Rb2Th(BO3)2 (space group #166) by r²SCAN → n-type DOS effective mass 0.50 mₑ, effective density of states in the conduction band at 300 K 8.8e+18 per cm³, energy separation to the next conduction band 0.27 eV, valence-band hole effective mass 2.9 mₑ, valence-band density-of-states effective mass 4.0 mₑ, valence-band effective DOS at 300 K 2e+20 per cm³